Calculated properties

[r²SCAN+rVV10//rev-vdW-DF2] NO on NiSi(111) with mixed Ni/Si termination, 1.16 nm² cell (remark: not checked against measurements; the surface itself rearranges; lies above a mixture of thinner and denser layers in rev-vdW-DF2; may be too high, as it was run without spin): adsorption energy per adsorbate averaged over the adlayer, 6.0 per square nanometre, negative if bound = -2.47 eV
[RPBE//rev-vdW-DF2] the reaction Al(acac)I2* → AlI2* + acac* on Al/Ir-terminated IrAl(110), acac: acetylacetonate (remark: this method puts whole depositions too far uphill): ΔE_r (each adsorbed species calculated separately) = 0.39 eV
[ωB97M-V//ωB97X-D3(BJ)] gas-phase dissociative ionization e⁻ + AlMe2 → AlMe + CH3⁺ + 2 e⁻ (remark: not checked against measurements): E_th (thermochemical, 0 K) = 11.50 eV
[r²SCAN+rVV10] a-Al2O3 slab with 7.2 surface OH per nm², reaction CoCp(CO)2 → Co(CO)2* + C5H5* (CoCp(CO)2 = dicarbonyl(cyclopentadienyl)cobalt), 1.11 nm² cell (remark: not checked against measurements; one patch of a glass that a learned potential made; other bonds change too; the product is barely a minimum; the slab has a lower form): reaction energy to the adsorbed products, relative to the separated reactants = 1.29 eV
[HSE06 (partly with r²SCAN force constants) + T-matrix and Boltzmann transport] BN (boron nitride) [F-43m], Sb dopant on a B site, neutral (remark: the same calculation in r2SCAN missed its lab check; from a small supercell, whose images affect the defect strongly): κ_ph (T = 300 K, n_def = 1 × 10¹⁷ cm⁻³) = 895 W/m·K, phonon heat conductivity for 1 × 10¹⁸ defects per cubic centimetre at room temperature = 833 W/m·K, κ_lat(300 K) at a defect concentration of 1×10¹⁹ cm⁻³ = 590 W/m·K, κ_L at room temperature with 1 × 10²⁰ defects/cm³ = 226 W/m·K
[r²SCAN+rVV10] amorphous Si3N4 with 4.3 NH2 and 4.3 NH per nm², reaction SiMe3(NHSiMe3) → hmds* + H* (by N-H scission, opening one of the surface's Si-N bonds; SiMe3(NHSiMe3) = hexamethyldisilazane), 1.16 nm² cell (remark: one patch of a glass that a learned potential made; the saddle covers only part of the step; the slab has a lower form): Bader charge on the reacting Si atom in the transition state = 3.11 e, Bader charge on the reacting H atom in the transition state = 0.45 e
[PBE0-D3(BJ)/SMD//B3LYP-D4] aqueous cleavage of the Si-H bond of Si(SiH3)(PH2)(OH)-H (a cluster model of silicon with phosphorus) by F⁻, 3 further explicit waters, etchant at 1 mol/L, an alternative to the lowest path found, associative path (remark: this method missed its lab check): ΔG‡(25 °C, largest rise from reactants or any earlier minimum) = 80.2 kJ mol⁻¹
[transition-state theory on rev-vdW-DF2//r²SCAN+rVV10] bare Ru(0001), reaction Ru(dmbd)(CO)3 → Ru(dmbd)(CO)2* + CO* (Ru(dmbd)(CO)3 = tricarbonyl(2,3-dimethylbutadiene)ruthenium) at a full inhibitor layer of ethanol (bound by EtOH → C2H5O* + ½ H2; 5.7 per nm²), 1.57 nm² cell, gas at 10 Pa (remark: not checked against measurements; from a constrained structure, not a true saddle; the inhibitors move aside, over an unknown barrier; the top may be a constrained point on the way into the layer; with estimated vibrations): Arrhenius activation energy of the reaction from the adsorbed state at 250 °C = 1.46 eV, log10 of the forward rate constant from the adsorbed state (s⁻¹) at 250 °C = -2.0, log10(k_rev/s⁻¹) at 250 °C = -3.6, decadic logarithm of the reaction probability per incident molecule at 250 °C = -17.9
[DLPNO-CCSD(T)/CBS//B3LYP-D4 plus ωB97M-V/SMD solvation] aqueous reaction CH3C(O)OOH + H13FSi9 (SMILES F[Si]12[SiH2][SiH]3[SiH2][SiH]([SiH2][SiH]1[SiH2]3)[SiH2]2) → CH3COOH + H13FOSi9 (SMILES F[Si]12O[SiH]3[SiH2][SiH]([SiH2][SiH]([SiH2]3)[SiH2]1)[SiH2]2), undissociated molecules at 1 mol/L in pure water, no explicit solvent (remark: checked against only a few measurements): free energy of reaction ΔG_r (T = 25 °C) = -513.3 kJ mol⁻¹
[r2SCAN meta-GGA] a-InGaZnO4 cooled at a rate of 270 × 10¹² K/s, O atom (bonded to 2 Ga and 1 Zn; 3.44 Å from the defect) at an O vacancy (charge +2; the missing O was bonded to 2 In, 1 Ga and 1 Zn; nearest metals In at 2.3 Å, Zn at 2.5 Å, In at 3.0 Å, Ga at 3.3 Å and Ga at 3.4 Å) (remark: not checked against measurements; a learned potential made the glass; includes a lasting rearrangement of the glass; without the cell's charged background, about 0.2 eV higher per unit of positive charge; with the core hole its sign may differ): initial-state oxygen 1s core-electron binding energy minus its mean value in the film without defects = 0.41 eV, O 1s binding energy shift in the initial-state approximation, relative to the same atom without the defect = 0.16 eV
[DD-RSH-CAM] zinc-blende GeSi [F-43m], Ca on Ge's site: nearest-neighbour Ca–Si distance, charge state 0 = 2.75 Å, off-center displacement of Ca (charge state 0) = 1.24 Å, nearest-neighbour Ca–Si distance, charge state -1 = 2.75 Å, off-center displacement of Ca (charge state -1) = 1.19 Å, nearest-neighbour Ca–Si distance, charge state -2 = 2.76 Å, off-center displacement of Ca (charge state -2) = 1.16 Å
[r2SCAN meta-GGA] wurtzite Al0.67Sc0.33N with Ca on 2.08% of the cation sites and O on 2.08% of the anion sites, stress-free, one quasi-random Al31Sc16CaN47O cell (remark: the same calculation in r2SCAN+rVV10 missed its lab check): electromechanical coupling coefficient k_t² = 22.2 %
[PBE0-D3(BJ)] gas-phase reaction TiCp(NMe2)3 + SiH4 → TiCpH(NMe2)2 + SiH3(NMe2): absolute wavenumber of the transition state's imaginary normal mode = 247 cm⁻¹, d_TS(Si-H), breaking bond = 1.607 Å, d_TS(Ti-N), breaking bond = 2.249 Å, forming Ti-H bond length in the transition state = 1.874 Å, forming N-Si bond length in the transition state = 1.922 Å
[r²SCAN on r²SCAN+rVV10 geometries] gaseous ethylmethylamine (HNEtMe), N atom (bonded to H and 2 C), isolated molecule: atoms-in-molecules (AIM) charge on N in the ground state = -1.15 e, Bader charge on core-ionised N, counting the hole's positive charge = -1.12 e
[rev-vdW-DF2 on r²SCAN+rVV10 geometries] one In atom on free-standing graphene with a six-atom hole (one ring) whose 6 rim atoms each carry one F (remark: not checked against measurements; may not be converged; a trap on the path costs more to leave): barrier to cross the sheet from its landing position = 0.64 eV
[transition-state theory on PBEsol with r²SCAN+rVV10's prefactor] one adsorbed Mo atom at a step along the close-packed direction of Mo(110) with an alternating Mo–Si edge (remark: the same calculation in r2SCAN+rVV10 missed its lab check on barriers; the adatom is metastable, as it's lower once it enters or rearranges the surface; the added element's arrangement is assumed; the prefactor is assumed, and may be tenfold off): exchange-mediated step-descent rate per path, 25 °C = 17 s⁻¹, exchange-mediated step-descent rate per path, 100 °C = 2900 s⁻¹, exchange-mediated step-descent rate per path, 250 °C = 990000 s⁻¹, exchange-mediated step-descent rate per path, 400 °C = 2.5e+07 s⁻¹
[r2SCAN meta-GGA] alpha-quartz silica, F dopant on an O site complexed with a Mg dopant on a Si site, charge -1, C1 symmetry: F-Si bond distance at the defect site = 1.610 Å, total spin magnetic moment = 0 μB
[DFT (PBEsol)] Si(001)-2×1 with adsorbed H on all spectator sites, band of the symmetric Ge-H stretch of GeH3 bonded to Si (2 modes per cell) at the reacting site after the step Ge2H6(g) → GeH3* + GeH3* (at the two atoms of one dimer (bare Si and bare Si)), 2.4 nm² cell (remark: the product may have lower forms): average interatomic distance in the bonds that stretch = 1.537 Å
[r2SCAN meta-GGA] YAu2Si2 [I4/mmm]: unit-cell edge length a = 4.2504 Å, c = 10.1706 Å [observed: a = 4.23, c = 10.18 Å (ThCr2Si2 type, X-ray powder diffraction)]
[r2SCAN meta-GGA] wurtzite GaN with Sc on 4.17% of the cation sites, stress-free, one quasi-random Ga46Sc2N48 cell, uniform polarization reversal through the layered hexagonal structure: c-axis spontaneous polarization, half the polarization change on switching = 131.8 μC/cm²
[r²SCAN ΔSCF on r²SCAN+rVV10 geometries] bare Rh(111), F atom (bonded to 3 Rh of the surface; one of 2 alike) of reacted NF3 (split into N (on Rh) and 3 × F (on Rh)), coverage 1.01 per nm² (remark: not checked against measurements; other products may be lower): F 1s binding energy plus the adsorbate-free surface's work function minus the 1s binding energy of F bonded to N in gaseous NF3 = -7.03 eV, initial-state contribution to the F 1s core-level shift relative to F bonded to N in gas-phase NF3, with the work function of the adsorbate-free surface added = -2.68 eV, final-state effect on the F 1s core-electron binding energy shift from F bonded to N in gaseous NF3, with energy scales aligned by adding the adsorbate-free surface's work function = -4.35 eV
[vdW-DF2] adsorbed MoF6 on bare W(110), coverage 0.88 per nm², reacted: split into MoF4 (on W) and 2 × F (on W), 2 Mo-F bonds opened (remark: the same calculation in r2SCAN+rVV10 missed its lab check; other products may be lower): reactive adsorption energy from the gas (negative if exothermic) = -4.86 eV
[HSE06 on r²SCAN+rVV10 geometries] vacuum-separated HfO2 (100) slab containing 3 cation layers and constructed from the monoclinic structure (space group P21/c), bare (remark: not checked against measurements; it may have no barrier to the lower form; only metastable): surface energy (mean of both faces) = 2.17 J/m2, energy with respect to the bulk monoclinic (P21/c) phase = 1225.2 meV per cation, abs(E_vac(top face) − E_vac(bottom face)) = 1.20 eV
[DLPNO-CCSD(T)/CBS//B3LYP-D4 plus ωB97M-V/SMD solvation] formation of HfF(OH)3 and Ti(OH)4 from HF and Ti(OH)3(OHf(OH)3) in an aqueous medium, undissociated molecules at 1 mol/L in pure water, no explicit solvent (remark: checked against only a few measurements; the continuum hydrates HF too weakly): free energy of reaction ΔG_r (T = 25 °C) = -28.3 kJ mol⁻¹